With r2SCAN+rVV10, we obtain for a free-standing (-101) film of 8 cation layers cut from monoclinic (P21/c) ZrO2 (in-plane lattice relaxed, with areas as cut, bare) (remark: not checked against measurements) a ⟨q$_{Bader}$⟩ of cations in cation layer 1 (surface layer = 1, average of both faces) of 2.59 e, a ⟨q$_{Bader}$⟩ of cations in cation layer 2 (surface layer = 1, average of both faces) of 2.66 e, a ⟨q$_{Bader}$⟩ of cations in cation layer 3 (surface layer = 1, average of both faces) of 2.67 e and a ⟨q$_{Bader}$⟩ of cations in cation layer 4 (surface layer = 1, average of both faces) of 2.67 e.
With r2SCAN+rVV10, we obtain for a freestanding (001)-oriented monoclinic Hf$_{0.5}$Zr$_{0.5}$O$_{2}$ (P21/c) thin film with a thickness of 6 cation layers (Hf and Zr in alternate planes, with 1 H2O taken up on each face per 27 Å² cell) (remark: not checked against measurements; sensitive to the arrangement of H) a mean cation Bader charge Q$_{B}$ in cation layer 1 from the higher-vacuum-level side of 2.64 e, a mean cation Bader charge Q$_{B}$ in cation layer 2 from the higher-vacuum-level side of 2.66 e, a mean cation Bader charge Q$_{B}$ in cation layer 3 from the higher-vacuum-level side of 2.66 e, a mean cation Bader charge Q$_{B}$ in cation layer 4 from the higher-vacuum-level side of 2.66 e, a mean cation Bader charge Q$_{B}$ in cation layer 5 from the higher-vacuum-level side of 2.66 e and a mean cation Bader charge Q$_{B}$ in cation layer 6 from the higher-vacuum-level side of 2.64 e.
Calculations on a freestanding ($\bar{1}$11)-oriented monoclinic HfO$_{2}$ (P21/c) thin film with a thickness of 5 cation layers (with 4 HF taken up on each face per 44 Å² cell) with r2SCAN+rVV10 (remark: not checked against measurements) yield a ⟨q$_{Bader}$⟩ of cations in cation layer 1 (surface layer = 1, average of both faces) of 2.70 e, a ⟨q$_{Bader}$⟩ of cations in cation layer 2 (surface layer = 1, average of both faces) of 2.65 e and a ⟨q$_{Bader}$⟩ of cations in cation layer 3 (surface layer = 1, average of both faces) of 2.66 e.